Simulation summary

hafnium monosulfide (space group No. 109), -3% biaxial strain in the (001) plane, other dimensions held / HISS / energy relative to the unstrained cell 43.45 meV/atom / mean in-plane stress, positive in tension -14.70 GPa
Si2SnGe (space group No. 9), +1% uniaxial strain along [001] / MS-PBEl / energy relative to the unstrained cell 0.903 meV/atom / uniaxial stress, positive in tension 1.344 GPa
ScGaAl2N4 (space group No. 160), +2.25% biaxial strain in the (0001) plane, other dimensions held / DFT (LDA) / energy relative to the unstrained cell 15.34 meV/atom / mean in-plane stress, positive in tension 9.368 GPa
CZTS (space group No. 82), +3% uniaxial strain along [001] / DFT-r2SCAN / energy relative to the unstrained cell 3.058 meV/atom / uniaxial stress, positive in tension 1.706 GPa
SrRuTeO6 (space group No. 149), -2.4% uniaxial strain along [0001], other dimensions held / MACE-MPA-0+D3(BJ) (machine-learned potential) / energy relative to the unstrained cell 2.578 meV/atom / uniaxial stress, positive in tension -2.450 GPa
FeSi-type ruthenium monosilicide (space group No. 198), -1% biaxial strain in the (111) plane / GAM / energy relative to the unstrained cell 4.825 meV/atom / mean in-plane stress, positive in tension -5.689 GPa
titanium orthosilicate (space group No. 82), +3% biaxial strain in the (001) plane / MACE-MPA-0 (machine-learned potential) / energy relative to the unstrained cell 1.864 meV/atom / mean in-plane stress, positive in tension 0.467 GPa
MgZnO2 (space group Pmmn), +2% biaxial strain in the (100) plane / PET-MAD-S 1.6 (machine-learned potential) / energy relative to the unstrained cell 8.240 meV/atom / mean in-plane stress, positive in tension 6.717 GPa
B2NAs (space group No. 115), -1.6% uniaxial strain along [001] / GFN1-xTB (tight binding) / energy relative to the unstrained cell 2.597 meV/atom / uniaxial stress, positive in tension -5.399 GPa
MgCd4O5 (space group No. 82), -2.25% uniaxial strain along [001] / DFT-PBEsol / energy relative to the unstrained cell 0.621 meV/atom / uniaxial stress, positive in tension -0.538 GPa
alpha-arsenic telluride, -2% biaxial strain in the (001) plane / r2SCAN+D3(BJ) / energy relative to the unstrained cell 4.755 meV/atom / mean in-plane stress, positive in tension -1.368 GPa
tritin tetroxide (space group No. 14), +3.6% biaxial strain in the (100) plane / r2SCAN+rVV10 / energy relative to the unstrained cell 20.75 meV/atom / mean in-plane stress, positive in tension 5.366 GPa
wurtzite BeO (space group P63mc), -0.75% biaxial strain in the (11-20) plane / DFT (LDA) / energy relative to the unstrained cell 1.316 meV/atom / mean in-plane stress, positive in tension -3.899 GPa
FrBe2BO3F2 (space group R32), -1% biaxial strain in the (0001) plane / BEEF-vdW / energy relative to the unstrained cell 2.114 meV/atom / mean in-plane stress, positive in tension -2.104 GPa
Sr3Al2O6 (space group I4/mmm), +1.6% biaxial strain in the (001) plane / DFT-r2SCAN / energy relative to the unstrained cell 6.100 meV/atom / mean in-plane stress, positive in tension 4.816 GPa
Na2PdC2 (space group No. 164), -3.6% uniaxial strain along [0001], other dimensions held / PET-MAD-S 1.6+D3(BJ) (machine-learned potential) / energy relative to the unstrained cell 29.74 meV/atom / uniaxial stress, positive in tension -16.42 GPa